Compound & System & Functional & Remark & Result \\
\hline
amorphous HfO2 with 6.7 OH per nm² & tricarbonyl(cycloheptatriene)molybdenum adsorbed, 1.19 nm² cell & transition-state theory on HSE06-D3(BJ)//r2SCAN+rVV10 & not checked against measurements; one patch of a glass that a learned potential made & Arrhenius activation energy for molecular desorption (250 °C) 1.29 eV; 150 °C rate constant for desorption as the intact molecule, as log10(k/s⁻¹) 3.0; 250 °C rate constant for desorption as the intact molecule, as log10(k/s⁻¹) 6.0; 350 °C rate constant for desorption as the intact molecule, as log10(k/s⁻¹) 8.0; 450 °C rate constant for desorption as the intact molecule, as log10(k/s⁻¹) 9.4 \\
amorphous Al$_2$O$_3$ with 7.2×10¹⁴ OH/cm² & full inhibitor layer of trimethoxy(phenyl)silane (bound by SiPh(OMe)3 + H* → SiC8H11O2* + CH4O), 1.11 nm² supercell, coverage of 1.8 molecules/nm² & optB88-vdW//r2SCAN+rVV10 & r2SCAN+rVV10 missed its lab check on layers' densities and losses; one patch of a glass that a learned potential made; sensitive to the site; the full layer is bonded otherwise than a lone molecule; the slab has a lower form & mean ΔE$_r$ per molecule -1.25 eV \\
hydroxylated monoclinic ZrO2(-111), with 4.5 bridging OH per nm², carrying the product of O-H* + Ru(dmpd)2 → O-Ru(dmpd)* + Hdmpd & reaction Ru(dmpd)* + H2 → RuH(dmpd)* + H* (with that H on an atom that held the fragment), 1.33 nm² cell, gas at 10 Pa & transition-state theory on HSE06-D3(BJ)//r2SCAN+rVV10 & not checked against measurements; includes a rearrangement of the surface; the precursor's own reaction is doubtful; the product can fall back, so it assumes a further step that takes 1 s & log10 of the site-normalised net rate (s⁻¹) at 150 °C, parallel reactions not considered -4.9; log10 of the site-normalised net rate (s⁻¹) at 250 °C, parallel reactions not considered -6.0; log10 of the site-normalised net rate (s⁻¹) at 350 °C, parallel reactions not considered -6.7; log10 of the site-normalised net rate (s⁻¹) at 450 °C, parallel reactions not considered -7.3 \\
clean TiN(100) surface & reaction Mn(iPr-amd)2 → Mn(iPr-amd)* + iPr-amd* (Mn(iPr-amd)2 = bis(N,N'-diisopropylacetamidinato)manganese), slab cell with a surface area of 1.78 nm² & rev-vdW-DF2//r2SCAN+rVV10 & not checked against measurements & reaction energy to the adsorbed products, relative to the separated reactants -2.52 eV \\
clean Mo(110) & reaction C8H17S* + H2 → OctSH + H* at a full inhibitor layer of 1-octanethiol (bound by OctSH → C8H17S* + ½ H2; 5.9 per nm²), 1.54 nm² supercell, gas pressure 10 Pa & transition-state theory on r2SCAN+rVV10 & this method missed its lab check on layers' densities and losses; a higher saddle may lie on the way & log k$_b$ (base 10, backward reaction, s⁻¹) at 250 °C 9.5; log10 of the reaction probability per surface collision at 250 °C -21.9 \\
wurtzite CoO(0001) with 5.7 bridging OH per nm² (a model of cobalt's native oxide) & MoCl5 adsorbed on a full inhibitor layer of 3-hexyne (bound by hexyne + H* → C6H11*; 2.8 per nm²), less one molecule per cell,, 1.40 nm² cell & transition-state theory on r2SCAN+rVV10 & not checked against measurements; with estimated vibrations & Arrhenius activation energy for molecular desorption (400 °C) 3.05 eV; log10 of the prefactor of molecular desorption in s⁻¹ at 400 °C 17.7; 250 °C rate constant for desorption as the intact molecule, as log10(k/s⁻¹) -11.7; 400 °C rate constant for desorption as the intact molecule, as log10(k/s⁻¹) -5.1; 550 °C rate constant for desorption as the intact molecule, as log10(k/s⁻¹) -1.0 \\
bare Ru(0001) & reaction Hf(NMe2)4 → Hf(NMe2)3* + NMe2* (Hf(NMe2)4 = tetrakis(dimethylamido)hafnium) at a full inhibitor layer of butylsilane (bound by SiH3(nBu) → SiC4H10* + H2; 6.3 per nm²), 1.57 nm² cell, gas at 10 Pa & transition-state theory on optB88-vdW//r2SCAN+rVV10 & not checked against measurements; a surface atom is drawn up, over an unknown barrier; from a constrained structure, not a true saddle; its electronic state is in doubt; the inhibitors move aside, over an unknown barrier; the reference layer relaxed to a lower form; with estimated vibrations & Arrhenius activation energy of the reaction from the adsorbed state at 250 °C 6.94 eV; log10(k/s⁻¹) from the adsorbed state at 250 °C -58.3; log10 of the reaction probability per surface collision at 250 °C -70.1 \\
amorphous Ta$_2$O$_5$ with 4.7×10¹⁴ OH/cm² & dicarbonyl(methylcyclopentadienyl)(nitrosyl)molybdenum adsorbed, slab cell with a surface area of 1.27 nm² & transition-state theory on rev-vdW-DF2//r2SCAN+rVV10 & not checked against measurements; one patch of a glass that a learned potential made; the slab has a lower form & Arrhenius activation energy for molecular desorption (250 °C) 1.00 eV; 150 °C rate constant for desorption as the intact molecule, as log10(k/s⁻¹) 7.1; 250 °C rate constant for desorption as the intact molecule, as log10(k/s⁻¹) 9.3; 350 °C rate constant for desorption as the intact molecule, as log10(k/s⁻¹) 10.9; 450 °C rate constant for desorption as the intact molecule, as log10(k/s⁻¹) 12.0 \\
clean W(110) & reaction C3H7O* + H2O → iPrOH + OH* at a full inhibitor layer of isopropanol (bound by iPrOH → C3H7O* + ½ H2; 4.0 per nm²), slab cell with a surface area of 1.48 nm² & RPBE//r2SCAN+rVV10 & r2SCAN+rVV10 missed its lab check on layers' densities and losses; the top comes before the co-reactant splits & transition-state energy relative to the separated reactants 0.25 eV \\
amorphous SiO$_2$ with 4.1×10¹⁴ OH/cm² & reaction O-H* + Ru(tmm)(CO)3 → O-Ru(CO)3(tmm·H)* (Ru(tmm)(CO)3 = tricarbonyl(trimethylenemethane)ruthenium) at a full inhibitor layer of benzoic acid (bound by PhCOOH + OH* → C7H5O2* + H2O; 3.4 per nm²), slab cell with a surface area of 1.45 nm² & HSE06-D3(BJ)//r2SCAN+rVV10 & not checked against measurements; from a constrained structure, not a true saddle; one patch of a glass that a learned potential made; other bonds change too; the slab has a lower form & transition-state energy relative to the separated reactants 2.90 eV; activation energy from the adsorbed state 3.46 eV; E$_{TS}$(inhibited) − E$_{TS}$(uninhibited), each at its best site 2.78 eV \\
clean Cu(111) & reaction HfCp2Me2 → HfC11H13* + CH3* (HfCp2Me2 = bis(cyclopentadienyl)dimethylhafnium) at a full inhibitor layer of pyridine (bound by pyridine → C5H4N* + ½ H2; 4.7 per nm²), slab cell with a surface area of 1.48 nm² & r2SCAN+rVV10 & not checked against measurements; a structure isn't fully relaxed; a surface atom is drawn up, over an unknown barrier; from a constrained structure, not a true saddle; the inhibitors move aside, over an unknown barrier & transition-state energy relative to the separated reactants 4.57 eV; activation energy from the adsorbed state 5.19 eV; E$_{TS}$(inhibited) − E$_{TS}$(uninhibited), each at its best site 4.90 eV \\
β-Si3N4(0001) with 6.0 Cl and 6.0 NH per nm² & reaction Cl* + RuO4 → RuO4Cl* (bound by one of its O in the place of that Cl), 1.50 nm² cell & HSE06-D3(BJ)//r2SCAN+rVV10 & not checked against measurements; its electronic state is in doubt & reaction energy to the adsorbed products, relative to the separated reactants 0.24 eV \\
Si-OH/Ge-H-terminated Si$_{0.5}$Ge$_{0.5}$(100), every dimer having OH on its Si and H on its Ge, on alternate sides of the row & Mo(CO)6 adsorbed, slab cell with a surface area of 1.22 nm² & transition-state theory on ωB97M-V//r2SCAN+rVV10 & not checked against measurements; one random arrangement of the alloy & Arrhenius activation energy for molecular desorption (250 °C) 0.57 eV; 150 °C rate constant for desorption as the intact molecule, as log10(k/s⁻¹) 10.1; 250 °C rate constant for desorption as the intact molecule, as log10(k/s⁻¹) 11.5; 350 °C rate constant for desorption as the intact molecule, as log10(k/s⁻¹) 12.3; 450 °C rate constant for desorption as the intact molecule, as log10(k/s⁻¹) 12.9 \\
bare C54-TiSi2(001) & reaction [C4H9O3P]H* + Hf(NMe2)4 → [C4H9O3P]Hf(NMe2)3* + HNMe2 (Hf(NMe2)4 = tetrakis(dimethylamido)hafnium) at a full inhibitor layer of butylphosphonic acid (bound by BuPO3H2 → PC4H10O3* + H*; 3.8 per nm²), less one molecule per cell,, 1.57 nm² cell, gas at 10 Pa & transition-state theory on optB88-vdW//r2SCAN+rVV10 & not checked against measurements; a chelated product may be lower; from a constrained structure, not a true saddle; the slab has a lower form; the true top may be higher; with estimated vibrations & log10 of the site-normalised net rate (s⁻¹) at 150 °C, parallel reactions not considered 3.0; log10 of the site-normalised net rate (s⁻¹) at 250 °C, parallel reactions not considered 1.0; log10 of the site-normalised net rate (s⁻¹) at 350 °C, parallel reactions not considered -0.3 \\
OH-terminated disordered RuO$_2$ layer on Ru(0001) at 3.8 OH/nm², modelling native ruthenium oxide & reaction O-H* + HfCl4 → O-HfCl3* + HCl at a full inhibitor layer of butanethiol (bound by BuSH + OH* → C4H9S* + H2O; 3.8 per nm²), less one molecule per cell,, slab cell with a surface area of 1.57 nm² & r2SCAN+rVV10 & its electronic state is in doubt; one patch of a glass that a learned potential made; the reference layer relaxed to a lower form & Bader charge on the reacting H atom in the transition state 0.45 e; Bader charge on the reacting Hf atom in the transition state 2.53 e; Bader charge on the reacting Cl atom in the transition state -0.48 e \\
a-MoO$_3$ surface (4.1 OH nm⁻²) representing the native oxide of molybdenum & reaction O-H* + MoCl5 → O-MoCl4* + HCl at a full inhibitor layer of bis(dimethylamino)dimethylsilane (bound by SiMe2(NMe2)2 + H* → SiC4H12N* + C2H7N; 2.0 per nm²), less one molecule per cell,, slab cell with a surface area of 1.46 nm² & rev-vdW-DF2//r2SCAN+rVV10 & not checked against measurements; one patch of a glass that a learned potential made; the reference layer relaxed to a lower form & reaction energy to the adsorbed products, relative to the separated reactants -0.92 eV; ΔE, separated reactants → separated products -0.71 eV \\